Calculated properties

At the r²SCAN level, an O vacancy with added 2 H near the interface of amorphous SiO2 on amorphous InGaZnO4 (5.6 Å into the amorphous SiO2 from interface 2) (remark: one site in one model; shallow levels aren't counted; the passivant doesn't stay bonded at the defect; includes a wider rearrangement of the stack; its depth differs with its charge) shows a stable charge q between the valence and conduction band edges of a-InGaZnO4 of 4 e. At the TASK level, substitutional Sn on an Ga site near the amorphous Al2O3/amorphous InGaZnO4 interface (at a depth of 2.5 Å in amorphous InGaZnO4 from interface 2, 4-fold coordinated by O) (remark: one site in one model; shallow levels aren't counted) shows a stable charge q between the valence and conduction band edges of a-InGaZnO4 of 1 e. At the TASK level, substitutional Hf on an Ga site near the amorphous HfO2/amorphous InGaZnO4 interface (at a depth of 6.1 Å in amorphous InGaZnO4 from interface 1, 4-fold coordinated by O) (remark: one site in one model; shallow levels aren't counted) shows a stable charge q between the valence and conduction band edges of a-InGaZnO4 of 1 e.